Calculations on trigonal SnGe$_4$C (P3m1, no. 156) with LDA yield a bulk modulus of 78 GPa.